{"formula": "Na5Ca2N (sodium calcium nitride)", "sg": "R-3m", "xc": "r2SCAN+rVV10", "mean atomic volume [Å³/atom]": 31}
{"formula": "P2S3", "sg": "C2", "xc": "r2SCAN+rVV10", "mean atomic volume [Å³/atom]": 23}